DFT results

Within RPBE on r2SCAN geometries, Fe solute in molybdenum monocarbide (MoC) (P6̄m2) (element-rich limits at μi = μi(pure element) or where a vacancy formation energy reaches zero, other compounds neglected) (remark: the same calculation in r2SCAN missed its lab check) is found to have a Q (V_Mo mechanism, equilibrium, Mo-rich, from the most stable site) of 8.37 eV and a Q (V_Mo mechanism, equilibrium, C-rich, from the most stable site) of 8.01 eV.
Au solute in Mo₃Al (Pm3̄n) (element-rich limits at μi = μi(pure element) or where a vacancy formation energy reaches zero, other compounds neglected) was studied in optB86b-vdW on r2SCAN geometries (remark: the same calculation in r2SCAN missed its lab check; this route is in doubt), where its Q (V_Mo mechanism, equilibrium, Mo-rich, from the most stable site) equals 6.43 eV and its Q (V_Mo mechanism, equilibrium, Al-rich, from the most stable site) equals 5.03 eV.